Calculated properties

According to r²SCAN, Sc3In2N5 [I4/mmm] (+2.25% uniaxial strain along [001], other dimensions held) has a mean electron mass of 0.35 electron masses.
According to DFT-LDA, Mo2S3Se [C2/m] (+1.6% biaxial strain in the (100) plane) (remark: doubtful) has a mean electron mass of 0.65 electron masses.
According to GGA-PBEsol, O₁₀SbTa₃ [Pmm2, #25] (+1.2% uniaxial strain along [001]) has a mean electron mass of 0.62 electron masses.
At the GGA-PBE level, YInGaN3 [Imm2] shows a mean electron mass of 0.08 electron masses.
According to DFT-LDA, Tl2TeCl6 [Fm-3m] (+0.75% biaxial strain in the (001) plane) has a mean electron mass of 0.43 electron masses.
According to MS2, FeS₂ (ferrous disulfide) [Pnnm, #58] (on the lattice of FeSe2) has a mean electron mass of 0.95 electron masses.
At the GGA-PBE level, ordered Sn₀.₂₅Si₀.₇₅O₂ [C2, #5] shows a mean electron mass of 0.76 electron masses.
According to r2SCAN+rVV10, O₈Pb₅Zn₃ [P4mm, #99] has a mean electron mass of 0.41 electron masses.
According to GGA-PBEsol, HfO₆PbSr₂ [Amm2, #38] (on the lattice of Sr2HfTiO6) has a mean electron mass of 0.29 electron masses.
At the r²SCAN level, MgO (magnesium monoxide) shows a mean electron mass of 0.36 electron masses.
According to GGA-PBEsol, ordered Ga₀.₂₅Al₀.₇₅N [Cm, #8] has a mean electron mass of 0.27 electron masses.
At the DFT-LDA level, CrSe₄W [P6̄m2, #187] shows a mean electron mass of 1.34 electron masses.